Simulation summary

We ran DFT-r2SCAN on Ni₄YCa in #166 and found that its net spin moment is 0.06 μ_B/atom.
We ran r2SCAN+rVV10 on Th10Bi7 in P-31m and found that its net spin moment is 0.00 μ_B/atom.
We ran DFT-r2SCAN on Pa₂SrO₆ in #71 and found that its net spin moment is 0.00 μ_B/atom.
When CaCdP2S6 in C2 is calculated with r2SCAN+rVV10, the net spin moment is 0.00 μ_B/atom.
We ran r2SCAN+U+rVV10 on Co₂SeO₆Te in #148 and found that its net spin moment is 0.00 μ_B/atom.
When CuMn6O13 in P-1 is calculated with r2SCAN+U, the net spin moment is 0.85 μ_B/atom.
When Mg3Mo7O24 in R-3c is calculated with r2SCAN+U, the net spin moment is 0.00 μ_B/atom.
We ran DFT-r2SCAN on RuCa₄O₆ in #167 and found that its net spin moment is 0.00 μ_B/atom.
We ran HSEsol on Bi₃AsSe₃ in #11 and found that its net spin moment is 0.00 μ_B/atom.
When SnGe₈S₁₂ in #149 is calculated with DFT-r2SCAN, the net spin moment is 0.00 μ_B/atom.
When Au₃Cu in #217 is calculated with DFT-r2SCAN, the net spin moment is 0.00 μ_B/atom.
We ran r2SCAN+rVV10 on Be₁₀Se₁₁ in #12 and found that its net spin moment is 0.00 μ_B/atom.
We ran DFT-r2SCAN on Hf₃GeSi₂O₁₂ in #88 and found that its net spin moment is 0.00 μ_B/atom.
We ran r2SCAN+rVV10 on SrDy3Si4 in Pmn21 (remark: 4f moments left out) and found that its net spin moment is 0.00 μ_B/atom.
When SnKP in #186 is calculated with r2SCAN+rVV10, the net spin moment is 0.00 μ_B/atom.
When Sr₃Te₂Br₂ in #166 is calculated with r2SCAN+rVV10, the net spin moment is 0.00 μ_B/atom.
When HgK₂ in #194 is calculated with r2SCAN+rVV10, the net spin moment is 0.00 μ_B/atom.
When AgAcO₂ in #166 is calculated with DFT-r2SCAN, the net spin moment is 0.00 μ_B/atom.
When NiScB₂ in #63 is calculated with DFT-r2SCAN, the net spin moment is 0.00 μ_B/atom.
When WMg₂O₅ in #63 is calculated with DFT-r2SCAN, the net spin moment is 0.00 μ_B/atom.
We ran DFT-r2SCAN on SnFe₆Si in #123 and found that its net spin moment is 1.89 μ_B/atom.
We ran DFT-r2SCAN on HfTiO4 in P21212 and found that its net spin moment is 0.00 μ_B/atom.
When Nb₂Ni₄O₉ in #60 is calculated with r2SCAN+U, the net spin moment is 0.00 μ_B/atom.
We ran DFT-r2SCAN on Al₃Ga₂PtPd₃ in #160 and found that its net spin moment is 0.00 μ_B/atom.